First-principles data

- SrZrO3/KTaO3 on SrZrO3(001): a dielectric-dependent hybrid with spin–orbit coupling (remark: this method failed a lab check: barrier for electrons) conduction-band edge of KTaO<sub>3</sub> above that of SrZrO<sub>3</sub> -1.84 eV
- junction between β-Al<sub>0.25</sub>In<sub>0.5</sub>Ga<sub>1.25</sub>O<sub>3</sub> and β-Al<sub>0.25</sub>Ga<sub>1.75</sub>O<sub>3</sub>, pseudomorphic on β-Al<sub>0.75</sub>In<sub>0.5</sub>Ga<sub>0.75</sub>O<sub>3</sub>(010): a dielectric-dependent hybrid with spin–orbit coupling conduction-band edge of β-Al<sub>0.25</sub>Ga<sub>1.75</sub>O<sub>3</sub> above that of β-Al<sub>0.25</sub>In<sub>0.5</sub>Ga<sub>1.25</sub>O<sub>3</sub> 0.428 eV, theoretical band gap of β-Al<sub>0.25</sub>In<sub>0.5</sub>Ga<sub>1.25</sub>O<sub>3</sub> 4.56 eV, theoretical band gap of β-Al<sub>0.25</sub>Ga<sub>1.75</sub>O<sub>3</sub> 5.06 eV
- junction between Si<sub>0.875</sub>Sn<sub>0.125</sub> and Si<sub>0.75</sub>Ge<sub>0.25</sub>, pseudomorphic on Si(001): HSE06 with spin–orbit coupling conduction-band edge of Si<sub>0.75</sub>Ge<sub>0.25</sub> above that of Si<sub>0.875</sub>Sn<sub>0.125</sub> 0.109 eV, valence-band edge of Si<sub>0.875</sub>Sn<sub>0.125</sub> above that of Si<sub>0.75</sub>Ge<sub>0.25</sub> 0.227 eV, theoretical band gap of Si<sub>0.875</sub>Sn<sub>0.125</sub> 0.600 eV, theoretical band gap of Si<sub>0.75</sub>Ge<sub>0.25</sub> 0.935 eV
- junction between β-Al<sub>1.25</sub>In<sub>0.25</sub>Ga<sub>0.5</sub>O<sub>3</sub> and β-AlIn<sub>0.25</sub>Ga<sub>0.75</sub>O<sub>3</sub>, pseudomorphic on β-Al<sub>1.25</sub>In<sub>0.25</sub>Ga<sub>0.5</sub>O<sub>3</sub>(001): a dielectric-dependent hybrid with spin–orbit coupling conduction-band edge of β-AlIn<sub>0.25</sub>Ga<sub>0.75</sub>O<sub>3</sub> above that of β-Al<sub>1.25</sub>In<sub>0.25</sub>Ga<sub>0.5</sub>O<sub>3</sub> -0.151 eV, theoretical band gap of β-Al<sub>1.25</sub>In<sub>0.25</sub>Ga<sub>0.5</sub>O<sub>3</sub> 6.00 eV, theoretical band gap of β-AlIn<sub>0.25</sub>Ga<sub>0.75</sub>O<sub>3</sub> 5.79 eV